Calculated properties

Cl₂HfTe (No. 160) by DFT-r2SCAN → hole conductivity effective mass (directional harmonic mean) 0.578 m_0
GeSe₂Zn (No. 156) by vdW-DF3-opt1 → hole conductivity effective mass (directional harmonic mean) 0.542 m_0
Au₂BeBrI₃ (No. 8) by DFT-r2SCAN (remark: doubtful: this method may have relaxed the cell to another structure than the given one) → hole conductivity effective mass (directional harmonic mean) 0.734 m_0
Cd5S4Te (R3m) by DFT-r2SCAN (remark: doubtful: the gap is so narrow that the bands may be inverted) → hole conductivity effective mass (directional harmonic mean) 0.276 m_0
K₆O₂Te (No. 162) by DFT-r2SCAN (remark: doubtful) → hole conductivity effective mass (directional harmonic mean) 8.644 m_0
Br₆CsMgSb (No. 149) by DFT-PBEsol (remark: doubtful) → hole conductivity effective mass (directional harmonic mean) 8.229 m_0
sodium lithium copper sulfide (NaLi₃Cu₄S₄) (No. 12) by HSE12s → hole conductivity effective mass (directional harmonic mean) 0.482 m_0
NSbSe (No. 14) by PBEsol+D3(BJ) → hole conductivity effective mass (directional harmonic mean) 0.295 m_0